When a silicon vacancy in HP-clinoenstatite MgO3Si is calculated with r2SCAN with HSE06 band edges, the ε(2+/+) − E_v is 0.64 eV, the E_c − ε(2+/+) is 6.00 eV, the ε(+/0) − E_v is 1.52 eV, the E_c − ε(+/0) is 5.11 eV, the ε(0/−) − E_v is 2.65 eV and the E_c − ε(0/−) is 3.99 eV.
When iodine incorporated on the tellurium sublattice in rhombohedral BiSiTe3 (R-3) is calculated with r2SCAN+rVV10 with HSE06 band edges, the ε(+/0) − E_v is 1.10 eV, the E_c − ε(+/0) is 0.14 eV, the ε(0/−) − E_v is 1.16 eV and the E_c − ε(0/−) is 0.07 eV.
We ran DFT-HSE06 on antimony on the aluminum site in rhombohedral ordered Ga0.5Al0.5Sb (R3m) and found that its ε(2+/+) − E_v is 0.57 eV, its E_c − ε(2+/+) is 0.48 eV, its ε(+/0) − E_v is 0.95 eV and its E_c − ε(+/0) is 0.10 eV.
When a cadmium vacancy in cubic ordered Mg0.25Cd0.75Te (P-43m) is calculated with DFT-HSE06 (remark: further charges may be stable), the ε(2+/0) − E_v is 0.37 eV, the E_c − ε(2+/0) is 1.62 eV, the ε(0/2−) − E_v is 0.70 eV and the E_c − ε(0/2−) is 1.30 eV.
We ran r2SCAN+rVV10 with HSE06 band edges on Hg vacancy in Rb2Hg3S4 (Ibam) (site 8g at 0 0.34 0.25) (remark: further charges may be stable) and found that its ε(3+/2+) − E_v is 0.22 eV, its E_c − ε(3+/2+) is 2.51 eV, its ε(2+/0) − E_v is 0.91 eV, its E_c − ε(2+/0) is 1.82 eV, its ε(0/2−) − E_v is 1.45 eV and its E_c − ε(0/2−) is 1.28 eV.
When lithium incorporated on the strontium sublattice in orthorhombic In2P4Sr3 (Pnnm) (4g site at (0.29, 0.2, 0)) is calculated with DFT-HSE06, the ε(0/−) − E_v is 0.02 eV and the E_c − ε(0/−) is 1.31 eV.
We ran DFT-HSE06 on a selenium vacancy in orthorhombic Cd2Se3Zn (Imm2) (2b site (0, 0.5, 0.72)) and found that its ε(2+/0) − E_v is 1.25 eV and its E_c − ε(2+/0) is 0.46 eV.
We ran r2SCAN with HSE06 band edges on hydrogen incorporated on the oxygen sublattice in B-O5Ta2 (at (0.11, 0.45, 0.97), Wyckoff 8f) (remark: further charges may be stable) and found that its ε(+/0) − E_v is 4.15 eV and its E_c − ε(+/0) is 0.54 eV.
When a boron vacancy neighboring beryllium incorporated on the boron sublattice in h-BN (P6_3/mmc) is calculated with DFT-r2SCAN (remark: Be_B–v_B(0) can rearrange into a lower defect; Be_B–v_B(0) has rearranged away from the named sites; Be_B–v_B can rearrange into a lower defect), the ε(0/−) − E_v is 1.30 eV.
When tin incorporated on the gallium sublattice neighboring calcium incorporated on the gallium sublattice in alpha-GaN is calculated with DFT-r2SCAN, the ε(+/0) − E_v is -0.09 eV.
We ran r2SCAN with HSE06 band edges on fluorine incorporated on the oxygen sublattice in huntite C4CaMg3O12 (Wyckoff position 9e at (0.86, 0, 0.5)) and found that its ε(+/0) − E_v is 3.81 eV, its E_c − ε(+/0) is 3.23 eV, its ε(0/−) − E_v is 4.34 eV and its E_c − ε(0/−) is 2.70 eV.
We ran DD-RSH-CAM on lithium incorporated on the magnesium sublattice in rhombohedral CMgN2 (R-3m) (remark: further charges may be stable) and found that its ε(0/−) − E_v is 1.14 eV and its E_c − ε(0/−) is 5.59 eV.
When Mg on Al's site in wurtzite AlSb (P63mc) is calculated with r2SCAN+rVV10 with HSE06 band edges, the ε(0/−) − E_v is 0.05 eV and the E_c − ε(0/−) is 1.59 eV.
When manganese incorporated on the germanium sublattice in tetragonal BeCdGe2P4 (I-4) (2d site at (0, 0.5, 0.75)) is calculated with DFT-HSE06, the ε(0/−) − E_v is 0.77 eV, the E_c − ε(0/−) is 0.95 eV, the ε(−/2−) − E_v is 1.28 eV and the E_c − ε(−/2−) is 0.44 eV.
When Li vacancy in KLi4NbO5 (P-1) (site 2i at 0.16 -0.0 0.38) is calculated with r2SCAN with HSE06 band edges (remark: further charges may be stable), the ε(0/−) − E_v is 1.56 eV and the E_c − ε(0/−) is 4.04 eV.
When F on Se's site in Cu3Ga3Te4Se2 (C2) (site 2a at 0 0.25 0) is calculated with r2SCAN+rVV10 with HSE06 band edges, the ε(+/−) − E_v is 0.71 eV and the E_c − ε(+/−) is 0.60 eV.